Task: estimate the PBEsol result for Lu2CsCAs (space group P4mm, No. 99).
Answer: volume 31.7 Å³/atom